r2SCAN+rVV10 predicts that Bi on Hf's site in 1T-HfS2 (P-3m1) has a bismuth Bader net charge at a total defect charge of -1 of 1.38 e. r2SCAN+rVV10 gives a Bi dopant on a Ge site in ordered GeSe0.75S0.25 (P-1) (an ordered alloy, on the 2i site with 1 S + 2 Se neighbours at a mean 2.53 Å) a bismuth Bader net charge at a total defect charge of +1 of 1.14 e and a bismuth Bader net charge at a total defect charge of -1 of 0.66 e.